Computed values

## CHCOH adsorbed on Co(0001)
detailed balance with unit sticking on r²SCAN+rVV10//rev-vdW-DF2 results
remark: the same calculation in rev-vdW-DF2 missed its lab check on binding energies
log10 k_des (s⁻¹) at 200 °C: -18.4
log10 k_des (s⁻¹) at 300 °C: -12.1
log10 k_des (s⁻¹) at 400 °C: -7.7